| crystal | system | method | remark | segregation energy from the same sort of site in bulk NiSi (negative if bound) at the most stable site [eV] |
|---|---|---|---|---|
| substitutional Cl (Ni site) at the (101) twin boundary of NiSi in the MnP structure | number of solute atoms per unit GB area = 0.99 nm⁻² | r2SCAN | not checked against measurements; a lower structure may exist | -2.90 |